Simulation summary

| formula | space group | system | method | remark | result |
|---|---|---|---|---|---|
| CGePb | No. 164 | (11-20) face, 3.9 Å film | DFT (PBEsol) | - | specific surface energy 0.8 J/m² |
| AlCa2Cu3Ge4 | No. 115 | neutral Ge_Cu (8-fold site), 30-atom cell | HSE06 hybrid DFT | - | average DOS within approximately ±0.4 eV of the Fermi level 0.188 states/eV per atom |
| ordered Ba1.5Sr0.5Pt4GeSb3 | No. 42 | - | SevenNet-l3i5 (machine-learned potential) | - | atomic volume 24 A^3/atom |
| AlMo4Nb5 | No. 123 | (101) face, 9.5 Å film | MS-B86bl | doubtful: it includes the strain energy of another functional's geometry | specific surface energy 2.9 J/m² |
| CoGa2 | No. 123 | - | r2SCAN meta-GGA | - | mass density 7.530 g/cm³; nearest-neighbor distance averaged over all atoms 2.427 Å; lattice parameter along the a axis 4.082 Å; c lattice constant 2.626 Å; mean interatomic distance between gallium and its 15 nearest neighbouring atoms 3.068 Å |
| F3Ga | No. 166 | - | r2SCAN meta-GGA | - | conduction-band effective mass 0.42 mₑ |
| TiSn3S8 | R-3m | neutral S vacancy (next to 2 Sn and 1 Ti), 24-atom cell, from the pure elements | optB88-vdW | doubtful: it includes the strain energy of another functional's geometry | formation energy 1.2 eV |
| Ag3Sc2 | No. 139 | neutral N_i, 25-atom cell, Sc-rich | r2SCAN+D3(BJ)-ATM+SOC | doubtful: it includes the strain energy of another functional's geometry | formation energy -1.9 eV |